crystal  system  theory  remark  Ge-F distance at the transition state (a bond that the reaction forms) [Å]  germanium–fluorine separation in the transition state for the bond that breaks [Å]  germanium–silicon separation in the transition state for the bond that breaks [Å]
Si0.5Ge0.5(100)-2×1 with one F saturating the dangling bond of each dimer atom  etch step (*Si)GeF3 + *Ge-F → *Si + *Ge + GeF4(g) (GeF4 leaving, with a neighbour's F; once the site has reacted with 2 F2), at the Ge that starts bonded to F at 1.70, F at 1.76, F at 1.76, F at 2.27 and Si at 2.37 Å, whose 2.37 Å bond breaks, 1.22 nm² cell  r²SCAN+rVV10  one random arrangement of the alloy; the saddle covers only a later part of the step  1.71  4.58  2.99